PF3(ads) → PF2(ads) + F(ads) on CoAl(110) with mixed Al/Co termination / r²SCAN+rVV10//rev-vdW-DF2 (remark: the same calculation in rev-vdW-DF2 missed its lab check; the slab's lower magnetic state isn't used) / activation barrier from the adsorbed reactant: 1.00 eV / energy of the transition state relative to the gas-phase reactant: -1.37 eV
PF2(ads) → PF(ads) + F(ads) on NiSi(111) with mixed Ni/Si termination / rev-vdW-DF2 (remark: not checked against measurements) / reaction energy (each species adsorbed separately): -1.45 eV